{"compound": "hexagonal Pb(SeH)I", "space_group": "P6_3mc", "method": "r2SCAN+rVV10 shifted to the HSE06 gap", "static refractive index n(0)": 2.44, "high-frequency dielectric constant": 5.97, "refractive index at 589 nm": 2.65, "zero-frequency electronic birefringence Δn(0)": 0.174, "double refraction for 589 nm light": 0.250, "direct absorption onset at α = 1 μm⁻¹ [eV]": 3.17}
{"compound": "monoclinic Al2Se2BrCl", "space_group": "Cm", "method": "r2SCAN+rVV10 shifted to the HSE06 gap", "static refractive index n(0)": 2.02, "high-frequency dielectric constant": 4.08, "refractive index at 589 nm": 2.08, "zero-frequency electronic birefringence Δn(0)": 0.070, "double refraction for 589 nm light": 0.083, "V_d": 25}
{"compound": "triclinic silver pyrotungstate", "space_group": "P-1", "method": "r2SCAN shifted to the HSE06 gap", "static refractive index n(0)": 2.23, "high-frequency dielectric constant": 4.97, "refractive index at 589 nm": 2.33, "zero-frequency electronic birefringence Δn(0)": 0.117, "double refraction for 589 nm light": 0.158, "V_d": 16}
{"compound": "Sn3Se2I2", "space_group": "C2/m", "method": "r2SCAN+rVV10 shifted to the HSE06 gap", "static refractive index n(0)": 3.53, "high-frequency dielectric constant": 12.5, "refractive index at 589 nm": 4.47, "zero-frequency electronic birefringence Δn(0)": 0.545, "double refraction for 589 nm light": 1.193, "direct absorption onset at α = 1 μm⁻¹ [eV]": 1.02}
{"compound": "Rb2MoI2Br4", "space_group": "C2/m", "method": "r2SCAN+U+rVV10 shifted to the HSE06 gap", "static refractive index n(0)": 2.10, "high-frequency dielectric constant": 4.41, "refractive index at 589 nm": 2.51, "zero-frequency electronic birefringence Δn(0)": 0.035, "double refraction for 589 nm light": 0.564, "direct absorption onset at α = 1 μm⁻¹ [eV]": 1.70}
{"compound": "triclinic Na3BiO(OH)4·2H2O", "space_group": "P-1", "method": "r2SCAN+rVV10 shifted to the HSE06 gap", "static refractive index n(0)": 1.69, "high-frequency dielectric constant": 2.84, "refractive index at 589 nm": 1.71, "zero-frequency electronic birefringence Δn(0)": 0.053, "double refraction for 589 nm light": 0.061, "V_d": 35}
{"compound": "tetragonal C5H4CuO4", "space_group": "P4_12_12", "method": "r2SCAN+rVV10 shifted to the HSE06 gap", "static refractive index n(0)": 1.70, "high-frequency dielectric constant": 2.90, "refractive index at 589 nm": 1.73, "zero-frequency electronic birefringence Δn(0)": 0.018, "double refraction for 589 nm light": 0.019, "V_d": 39}
{"compound": "orthorhombic CsRb2CaF5", "space_group": "Immm", "method": "r2SCAN shifted to the HSE06 gap", "static refractive index n(0)": 1.45, "high-frequency dielectric constant": 2.10, "refractive index at 589 nm": 1.46, "zero-frequency electronic birefringence Δn(0)": 0.006, "double refraction for 589 nm light": 0.006, "V_d": 90}
{"compound": "triclinic CaAuF6", "space_group": "P-1", "method": "r2SCAN shifted to the HSE06 gap", "static refractive index n(0)": 1.89, "high-frequency dielectric constant": 3.57, "refractive index at 589 nm": 2.24, "zero-frequency electronic birefringence Δn(0)": 0.565, "double refraction for 589 nm light": 1.301, "direct absorption onset at α = 1 μm⁻¹ [eV]": 2.52}
{"compound": "trigonal Tl3AgMn2Cl8", "space_group": "P-3m1", "method": "r2SCAN+U+rVV10 shifted to the HSE06 gap", "static refractive index n(0)": 1.90, "high-frequency dielectric constant": 3.60, "refractive index at 589 nm": 1.94, "zero-frequency electronic birefringence Δn(0)": 0.105, "double refraction for 589 nm light": 0.117, "V_d": 27}
{"compound": "cubic double perovskite barium zinc tungstate", "method": "r2SCAN shifted to the HSE06 gap", "static refractive index n(0)": 2.13, "high-frequency dielectric constant": 4.56, "refractive index at 589 nm": 2.19, "V_d": 28, "direct absorption onset at α = 1 μm⁻¹ [eV]": 4.76, "computed excess of the optical onset over the energy gap [eV]": 0.25}
{"compound": "RbZnBrCl2", "space_group": "P21/m", "method": "r2SCAN+rVV10 shifted to the HSE06 gap", "static refractive index n(0)": 1.68, "high-frequency dielectric constant": 2.82, "refractive index at 589 nm": 1.70, "zero-frequency electronic birefringence Δn(0)": 0.052, "double refraction for 589 nm light": 0.057, "V_d": 40}